Calculated properties

Q: What does r2SCAN meta-GGA give for Tb7NiI12 in R-3 (remark: 4f moments left out; the magnetic order is undecided)?
A: The magnetization M is 0.00 μB per atom.